Calculated properties

orthorhombic ScCuGa2 (space group Cmcm, orthorhombic), Pt substituting for Cu, 1 in every 8 substituted; r²SCAN; ΔE_sub: -1.8 eV
hexagonal Mg3Y3PtPd2 (space group P-62m, hexagonal); PBEsol (remark: without LO-TO splitting); highest optical phonon frequency at Γ: 293 cm-1
triclinic Sc4InGaON5 (space group P1, triclinic), close dopant pair; r2SCAN+rVV10; pairwise interaction energy ΔE_int (positive = repulsive): 0.448 eV
monoclinic Zr5NbB4C (space group C2/m, monoclinic); PBEsol; mean density of states in a window of roughly ±0.4 eV centred on E_F: 0.442 states/eV per atom; mixing enthalpy with respect to C2/m Zr5NbC5 and C2/m Zr5NbB5: 1.421 meV/atom
tetragonal Y2Pd5Ge2 (space group P4/mmm, tetragonal); r²SCAN; enthalpy of formation: -0.9 eV per atom
tetragonal In2SnSe (space group I-42d, tetragonal), (110) surface, 4.5 Å slab; PBEsol; IP: 4.9 eV
orthorhombic Mo2Si3C5 (space group Imm2, orthorhombic), (010) surface, 15.3 Å slab; LDA; WF: 5.4 eV
monoclinic MnGa2O4 (manganese gallium oxide) (space group C2/m, monoclinic); r²SCAN (remark: not the ground state); largest local magnetic moment (spin contribution): 4.381 μB; vs experiment: MnGa2O4 (spinel, Fd-3m): ordered moment = 3.6 μB (for Mn, Mn2+ on tetrahedral A sites, neutron diffraction)